Task: estimate the r2SCAN+rVV10 result for C5H9N9O2S [P-1].
Answer: 2p-projected electron count per N site in the occupied bands 3.3, band center ε_2p − E_VBM of occupied N states -4.71 eV, 3p-projected electron count per S site in the occupied bands 2.7 and band center ε_3p − E_VBM of occupied S states -4.22 eV